Calculated properties

gaseous InBr3
functional: ωB97M-V//r2SCAN+rVV10
remark: only r2SCAN+rVV10 has a lab check's verdict
dimerization energy per dimer, negative if bound: -1.19 eV

gaseous GaF2I
functional: rev-vdW-DF2//r2SCAN+rVV10
remark: only r2SCAN+rVV10 has a lab check's verdict
dimerization energy per dimer, negative if bound: -1.43 eV